{"compound": "bare amorphous InGaZnO4", "system": "surface In atom (bonded to 4 O, and to Cl of the adsorbate; 1.2 Å below the adsorbate-free surface's top heavy atom) beside intact adsorbed TiCl4, coverage 0.86 per nm²", "method": "r²SCAN+rVV10", "remark": "one small patch, and a learned potential made the glass", "length of the shortest indium–oxygen bond [angstrom]": 1.97, "longest In-O bond distance [angstrom]": 2.31, "In–Cl bond length to the adsorbate [angstrom]": 2.54}